1. Mg₂STe (#156), at p = 4 GPa: WC volume 25.4 Å³/atom
2. CaPbHf₂O₆ (#44): SevenNet-0 (machine-learned potential) volume 13.6 Å³/atom
3. NaBaSF (P4/nmm): DFT-PBEsol volume 21.9 Å³/atom
4. CdSnAsSb (R3m), +4.5% uniaxial strain along [0001]: HSE12 volume 32.5 Å³/atom